transition-state theory on r2SCAN+rVV10 run on pristine TiN(100), reaction RuO4 → RuO3* + O* at a full inhibitor layer of butylphosphonic acid (bound by BuPO3H2 → PC4H10O3* + ½ H2; 5.6 per nm²), less one molecule per cell,, in-plane cell area 1.78 nm², pressure of the gas 10 Pa (remark: not checked against measurements; a surface atom is drawn up, over an unknown barrier; from a constrained structure, not a true saddle; its electronic state is in doubt; the adsorbed precursor is ionized, so this holds only at about one per cell; with estimated vibrations) finished: log10 of the net rate per site in s⁻¹ at 150 °C, ignoring competing reactions = 4.3, log10 of the net rate per site in s⁻¹ at 250 °C, ignoring competing reactions = 4.3, log10 of the net rate per site in s⁻¹ at 350 °C, ignoring competing reactions = 4.2
binary-encounter-Bethe (BEB) theory on Hartree-Fock orbitals with an ωB97M-V threshold run on gaseous BCl(NH2)2, name: diaminochloroborane (remark: not checked against measurements) finished: σ_ion (total, electron impact, 10 eV) = 0.0207 Å², σ_ion (total, electron impact, 12 eV) = 0.291 Å², σ_ion (total, electron impact, 15 eV) = 1.32 Å², σ_ion (total, electron impact, 20 eV) = 3.33 Å², σ_ion (total, electron impact, 30 eV) = 6.46 Å², σ_ion (total, electron impact, 50 eV) = 9.16 Å²
LAK on r2SCAN geometries run on amorphous Ga-Zn-O with Ga:Zn = 5:1, Ga atom (neighbours O at 1.88, 1.92, 1.92, 1.99 and 2.00 Å; nearest metal Ga at 2.72 Å; 3.74 Å from the defect) at an O vacancy (charge +1; the missing O was bonded to 2 Ga and 1 Zn; nearest metals Ga at 1.9 Å, Ga at 2.0 Å, Zn at 2.5 Å, Ga at 3.0 Å and Ga at 3.2 Å) (remark: a learned potential made the glass; this form is never the stable one in HSE06) finished: s-projected atomic spin population (PAW sphere) = 0.002 electrons, p-orbital spin population in the atom's PAW sphere = 0.001 electrons, atomic d spin population ρ_d within the PAW radius = 0.000 electrons
B2GP-PLYP-D3(BJ)//ωB97X-D3(BJ) run on gas-phase dissociative electron attachment e⁻ + n-C3F7OCH3 → n-C3F7 + OCH3⁻, parent molecule: heptafluoropropyl methyl ether (remark: not checked against measurements) finished: thermochemical onset at 0 K = 2.68 eV
rev-vdW-DF2 run on an adlayer of NO on Pt(111), 1.29 nm² cell finished: WF at 12.4 per nm² = 5.73 eV, mean net charge per adsorbate from Bader analysis, coverage 12.4 per nm² = -0.23 e
transition-state theory on HSE06-D3(BJ)//r2SCAN+rVV10 run on amorphous SiO2 surface bearing 4.1 OH groups per nm², reaction C2H6ClOSi* + H* → C2H7ClOSi at a full inhibitor layer of dichlorodimethylsilane (bound by SiMe2Cl2 + H* → SiC2H6Cl* + HCl; 2.8 per nm²), 1.45 nm² periodic slab model (remark: r2SCAN+rVV10 missed its lab check on layers' densities and losses; one patch of a glass that a learned potential made; the loss may only thin the layer; the slab has a lower form) finished: log10 of the net rate per site in s⁻¹ at 150 °C, ignoring competing reactions = -10.2, log10 of the net rate per site in s⁻¹ at 250 °C, ignoring competing reactions = -5.2, log10 of the net rate per site in s⁻¹ at 350 °C, ignoring competing reactions = -2.2, log10 of the net rate per site in s⁻¹ at 450 °C, ignoring competing reactions = -0.1
RPBE//rev-vdW-DF2 run on SiBrCl adspecies on the Si termination of C54 TiSi2(111) (remark: the same calculation in rev-vdW-DF2 missed its lab check; some starts fell apart, so it may be short-lived) finished: formation energy with HCl(g), SiH4(g), HBr(g) and H2(g) as reference species = -1.38 eV
ωB97M-V/SMD//B3LYP-D4 run on third transition state in the aqueous cleavage of the Y-O bond of Y(OH)2(H2O)-OY(OH)2(H2O) (a cluster model of Y2O3) by HF with H3O⁺, 3 further explicit waters, etchant at 1 mol/L, its parts already together, a path on which the metal first binds the new group; at this point: Y-O breaks finished: WBI of the Y–O bond to the leaving group = 0.13, IAO charge on the central Y atom = 1.58 e, charge of the departing O atom in the intrinsic atomic orbital basis = -0.69 e
ωB97X-D3(BJ) run on gaseous HfCl4(py)⁺, doublet, cation of: tetrachloro(pyridine)hafnium finished: zero-point energy = 2.633 eV
r2SCAN+rVV10 run on bare copper(111), reaction RuO4 → RuO3* + O* at a full inhibitor layer of pyrrole (bound by pyrrole → C4H4N* + ½ H2; 4.0 per nm²), 1.48 nm² periodic slab model (remark: the inhibitors move aside, over an unknown barrier) finished: r‡(Ru–O) for the reacting atoms = 2.32 angstrom, r‡(Ru–Cu) for the reacting atoms = 2.48 angstrom, r‡(O–Cu) for the reacting atoms = 1.91 angstrom
PBEsol ΔSCF on r2SCAN+rVV10 geometries run on gaseous tetraethoxygermane (Ge(OEt)4), Ge atom (bonded to 4 O), in the isolated-molecule limit (remark: a 3p hole stands in for the 3d one) finished: Ge 3d5/2 core ionization energy (vacuum-level reference, calibrated using one measured peak) = 37.00 eV, Ge 3d5/2 binding energy shift relative to Ge bonded to 4 H in gas-phase GeH4 = 0.15 eV
PBEsol on HSE06 geometries run on cubic diamond (carbon), fluorine on a lattice site (F_C), charge +2, spin 1/2, about C3v symmetry, nucleus: C with 1 F at 1.46 Å and 3 C at 1.51 Å, 2.93 Å from the atom with the most spin finished: ¹³C isotropic hyperfine parameter a_iso = 8.89 MHz, ¹³C anisotropic hyperfine parameter b (A∥ = a + 2b) = 6.11 MHz, spin density integrated over the atom's Voronoi cell = 0.046 electrons
r2SCAN-D4/SMD//B3LYP-D4 run on aqueous-phase Si–N bond cleavage by H2O, aided by H3PO4, in the SiO_xN_y model cluster Si(OSiH3)2(NH2)-NHSiH3, associative pathway, 3 additional explicit waters, etchant concentration 1 mol/L (remark: this method missed its lab check) finished: relative Gibbs energy of intermediate 3 (adduct, 25 °C, separated reactants = 0) = -21.8 kJ/mol, ΔG(TS4) vs. separated reactants (2 H transfers, 25 °C) = -22.2 kJ/mol, G(INT4, adduct) − G(separated reactants) at 25 °C = -28.6 kJ/mol, Gibbs free energy of the fifth transition state (Si–O bond cleavage) relative to the separated reactants at 25 °C = 0.3 kJ/mol, ΔG of the fifth intermediate (adduct) vs. separated reactants at 25 °C = -26.7 kJ/mol, free energy of the sixth transition state (Si-N bond breaking) relative to the isolated reactants at 25 °C = -0.6 kJ/mol
r2SCAN+rVV10 run on bare amorphous HfO2 surface, (dimethylamino)trimethylsilane adsorbed, 1.19 nm² periodic slab model (remark: one patch of a glass that a learned potential made) finished: nearest-neighbour distance from the molecule's N to surface Hf = 2.37 angstrom, maximum Si-N bond elongation upon adsorption = 6 %, total Bader charge of the adsorbed molecule = 0.08 e
harmonic transition-state theory on optB88-vdW//rev-vdW-DF2 run on elementary step Si2H6(ad) → SiH3SiH2(ad) + H(ad) on acac-modified Rh(111) (ligand density 1.9 nm⁻²), 1.57 nm² cell, acac: acetylacetonate (remark: the same calculation in rev-vdW-DF2 missed its lab check on clean surfaces' barriers; any barrier to entering the layer is left out; the saddle is mainly another motion than the bond's breaking) finished: log10 of the probability of reaction per impinging gas molecule at 300 °C, provided the layer does not block it = -5.1
harmonic transition-state theory on r2SCAN+rVV10//rev-vdW-DF2 run on elementary step CH2C(CH2)C(CH2)CH2* + * → CH2C(CH)C(CH2)CH2* + H* on RuAl(100) with Al termination (remark: the same calculation in rev-vdW-DF2 missed its lab check on barriers) finished: log10 of the forward rate coefficient in s⁻¹ at 200 °C = -5.7, log10 of the forward rate coefficient in s⁻¹ at 300 °C = -2.5, log10 of the forward rate coefficient in s⁻¹ at 400 °C = -0.2, common logarithm of the rate constant of the back reaction in s⁻¹ per site, at 300 °C and unit coverages = 10.1
r2SCAN+rVV10 on rev-vdW-DF2 geometries run on hydroxylated (0001) surface of α-Al2O3 with a bridging OH coverage of 15.3 per nm², ordered monolayer of the aminosilane C8H21NSi (O-H* + R-SiMe2(NMe2) → O-SiMe2R* + HNMe2, R = butyl), 3.41 molecules per square nanometre, with 2 in the computational cell (remark: not checked against measurements) finished: average reaction energy per adsorbate (uncoated surface and gas as reference, negative = favourable) = 0.14 eV
r²SCAN run on amorphous InGaZnO4, O atom (bonded to 1 In, 1 Ga and 2 Zn; 2.91 Å from the defect) at an O vacancy holding one H (charge +1; as H on metal; the missing O was bonded to 1 Ga and 2 Zn; nearest metals Zn at 1.8 Å, Zn at 2.6 Å, Ga at 3.5 Å, Zn at 3.6 Å and Zn at 3.6 Å) (remark: not checked against measurements; a learned potential made the glass; includes a lasting rearrangement of the glass; without the cell's charged background, about 0.2 eV higher per unit of positive charge; with the core hole its sign may differ) finished: initial-state O 1s core-level binding energy shift relative to the O average in the defect-free film = -0.06 eV, O 1s binding energy shift without final-state effects, relative to the same atom in the absence of the defect = -0.24 eV
CCSD(T)//ωB97X-D3(BJ) run on the gas-phase dissociative electron attachment e⁻ + GaCl(OH)2 → GaCl(OH)⁻ + OH (remark: not checked against measurements) finished: thermochemical onset at 0 K = 1.69 eV
RPBE//rev-vdW-DF2 run on *SiH2Br2 → *SiH2Br + *Br on t-MoSi2(112) (tetragonal phase, Si-terminated) finished: apparent activation energy relative to the gas-phase reactant = 0.49 eV
ωB97M-V//ωB97X-D3(BJ) run on gas-phase dissociative ionization e⁻ + Ru(C2Me2)(CO)3 → Ru(CO)3 + MeC≡CMe⁺ + 2 e⁻, C2Me2: 2-butyne (remark: not checked against measurements) finished: thermochemical onset at 0 K = 11.06 eV
r2SCAN+rVV10 run on (2×1) reconstruction of clean Si(001), band of the Ge-H stretch of GeH bonded to three Si (one mode per cell) at the reacting site after the step AsH3(g) → AsH2* + H* (at neighbouring atoms of two dimers in one row (bare Ge and bare Ge)), slab model with a cell area of 2.4 nm² (remark: the product may have lower forms) finished: mean bond distance of the stretching bonds = 1.534 angstrom, longitudinal interatomic force constant (Cartesian IFC) of the bond = 15.5 eV/Å²
HSE06 on r2SCAN geometries run on amorphous In-Zn-O with In:Zn = 1:1, Zn atom (bonded to 4 O; to 5 O without the defect; 1.91 Å from the defect) at an O vacancy (charge 0; the missing O was bonded to 1 In and 3 Zn; nearest metals Zn at 1.4 Å, Zn at 1.8 Å, Zn at 1.9 Å, In at 2.3 Å and Zn at 3.0 Å) (remark: such values missed their lab check; a learned potential made the glass) finished: ⁶⁷Zn quadrupolar coupling constant C_Q = 6.4 MHz
ωB97M-V/SMD//B3LYP-D4 with 12 explicit outer waters run on Fe(NH3)(OH)(H2O)3⁺ (aq), trigonal bipyramidal, quintet finished: net IAO charge on the outer-sphere waters = 0.15 e
r2SCAN+rVV10 run on Mg-substituted polar orthorhombic Hf0.5Zr0.5O2 with Mg on 3.12% of cation sites and 1.56% of the O sites vacant to compensate it, (111) thin film under -3% biaxial strain, one quasirandom Zr16Hf15MgO63 supercell finished: volume per cation site = 32.43 Å³, mean displacement of the anions along the polar axis from the cubic fluorite positions = 0.285 angstrom, σ_∥ (mean in-plane stress, tensile positive) = -12.4 GPa
HSE06 on r2SCAN geometries run on GaN (P63mc) with Mg on 6.25% of the Ga sites (2.7×10²¹ cm⁻³), periodic array of neutral dopants, at the undoped r2SCAN lattice, no spin-orbit coupling (remark: not checked against measurements) finished: E_V − E_F (undoped host with the same number of holes in jellium) = 0.311 eV
LDA run on layered hexagonal Al0.75Sc0.25N alloyed with Y (8.33% of the cation sublattice), flat layers imposed, in-plane lattice fixed to that of wurtzite (0001) at +3% biaxial strain, one Al32Sc12Y4N48 special quasirandom structure (remark: not checked against measurements) finished: total energy relative to the wurtzite-structure film = 70.6 meV per formula unit
optB88-vdW//rev-vdW-DF2 run on SiHF3* → SiHF2* + F* step on ruthenium/silicon-terminated CsCl-type RuSi(110) (remark: the same calculation in rev-vdW-DF2 missed its lab check; the barrier may be too low, as DFT didn't follow the whole path; it probably has a faster way to split; DFT didn't follow the whole path) finished: apparent activation energy relative to the gas-phase reactant = 0.72 eV
ωB97M-V//ωB97X-D3(BJ) run on the gas-phase dissociative ionization e⁻ + ZnH(OiPr) → Zn(OiPr) + H⁺ + 2 e⁻ (remark: not checked against measurements) finished: thermochemical onset at 0 K = 16.92 eV
rev-vdW-DF2 run on Ta(CH3O)4 adsorbate on TaSi2(10-12), Si-terminated finished: shortest tantalum-tantalum bond from adsorbate to surface = 2.88 angstrom, shortest adsorbate-to-substrate Ta–Si bond distance = 2.98 angstrom, shortest adsorbate-to-substrate O–Si bond distance = 1.74 angstrom, longest Ta–O bond in the adsorbed species = 2.27 angstrom, longest C–O bond in the adsorbed species = 1.44 angstrom
HSE run on rhombohedral indium monoselenide, tungsten in an interstitial position (W_i) (remark: a lower state may be missing; spin-orbit coupling matters here, and is left out; less sure for a partly filled d or f shell; a charge may not be stable; this method missed its lab check) finished: (-1/0) charge transition level above the VBM = 1.08 eV, (-1/0) charge transition level below the CBM = 0.07 eV
PBE0-D3(BJ) on r2SCAN+rVV10 geometries run on non-crystalline Y2Si2O7, reaction Si-O + H2O → Si-OH + H-O of one molecule with one Si-O bond, for cleavage of one typical Si–O bond of length 1.64 Å, Si center bound to 4 O, departing O bound to 1 Si and 2 Y, angles at O of 97° and 124° to the bond (remark: barely checked against measurements; a learned potential made the glass; other bonds change too; probably about 0.2 eV too low, to judge by coupled cluster on molecules; the search is unsure in glasses with a metal; the highest of 2 saddles; includes the molecule's move from another atom, where it may react more easily; a higher saddle may lie on the way) finished: activation energy relative to the molecule's lowest-energy state next to the bond = 1.50 eV